Calculated properties

compound  symmetry  case  method  mean atomic volume [Å3/atom]
Ta2WMoN4  P3m1  -  LDA  10.1
ordered Sr0.75Ca0.25Ag2  C2, monoclinic  pressurized to 1 GPa  PBEsol  23.5
MgCr5Te8  F-43m, cubic  -  PBEsol  26.3
CoCN2  P63/mmc, hexagonal  -  PBEsol  8.5
HfNbW2Si2  Amm2, orthorhombic  -  HISS  15.9
Y2CuGe6  Amm2, orthorhombic  -1% [010] uniaxial strain  r2SCAN  19.3
Cr2AgSe4  Fd-3m, cubic  ferromagnetic alignment  AM05  20.8
wurtz-kesterite Ag2ZnSiS4  -  pressurized to 3 GPa  PBEsol  19.4